| Crystal | Symmetry | Method | Heat of formation [eV atom⁻¹] |
|---|---|---|---|
| ScCu3In2O6 | C2/m | SevenNet-l3i5 (machine-learned potential) | -1.55 |
| HfMoO4 | P21 | DFT-r2SCAN | -2.85 |